compound; space group; method; abs. cross section per particle volume (small sphere in water, 400–700 nm) [μm²/μm³]; abs. cross section per particle volume (small sphere in water, 700–1350 nm) [μm²/μm³]
Pt7InSi2; I4/mmm; r2SCAN; 15; 4.4
Sc2PdGe; Fm-3m; r2SCAN; 15; 7.9
Ca2AgZn; P4/mmm; r2SCAN; 39; 5.8
Ru2IrGa3; P4/mmm; r2SCAN; 16; 11
LaGaBi2; P4/mmm; r2SCAN+rVV10; 15; 3.2
HfTa4Mo; C2/m; r2SCAN; 15; 4.6
CaNiCu2; R-3m; r2SCAN; 19; 6.4
ScIrAl; Pnma; r2SCAN; 13; 5.5
Sn3As; Pmm2; r2SCAN+rVV10; 8.9; 2.2
ScZrGa4; Immm; r2SCAN; 11; 5.2
YScCu4; Immm; r2SCAN; 27; 3.2
Mg4NiAg3; P4/mmm; r2SCAN; 14; 3.6